bare tungsten(110) versus amorphous SiO2, OH coverage 4.1 nm⁻², initial uptake of (cyclopentadienyl)tris(dimethylamido)hafnium after the inhibitor trimethoxy(phenyl)silane (100 Pa; a layer with a one-molecule gap in each cell wherever it stays), precursor at 10 Pa by transition-state theory on r²SCAN+rVV10 (no better than guessing on published processes) (remark: this method missed its lab check on sticking probabilities; first steps on ideal surfaces, not a film's selectivity; one patch of a glass that a learned potential made; the slab has a lower form; this approach missed its lab check on selectivity; uptake on W(110) may be too high) → orders of magnitude by which uptake on W(110) is faster than on SiO2 at 150 °C 0.0, orders of magnitude by which uptake on W(110) is faster than on SiO2 at 250 °C 0.0, orders of magnitude by which uptake on W(110) is faster than on SiO2 at 350 °C 0.0